Simulation summary

According to DFT-r2SCAN, tetragonal Ta₂MoGa (space group #123) has a formation energy from the elements of -0.2 eV per atom.